Simulation summary

formula	space group	case	method	result
Ga6Ti5Hf	Immm	Hf_Ga^× (next to 4 Ga, 2 Hf and 6 Ti), 36-site supercell	HSE06 hybrid DFT	N(E) within ~0.4 eV of EF 0.532 states/eV per atom
Pd2Co4Fe2Mn	P3m1	-	r2SCAN meta-GGA	N(E) within ~0.4 eV of EF 0.729 states/eV per atom; degree of spin polarisation around EF -60.31 %; maximum spin magnetic moment on a single atom 3.535 μB
MgRuIn2	Cmcm	Fe substituting for Ru, 1 in 6	r2SCAN+rVV10	N(E) within ~0.4 eV of EF 0.449 states/eV per atom; degree of spin polarisation around EF 3.53 %; total spin moment per cell 3.001 μB; maximum spin magnetic moment on a single atom 3.002 μB
Co3Si	Pm-3m	V_Si^×, 32-site supercell	r2SCAN meta-GGA	N(E) within ~0.4 eV of EF 0.799 states/eV per atom; degree of spin polarisation around EF -52.13 %; maximum spin magnetic moment on a single atom 1.677 μB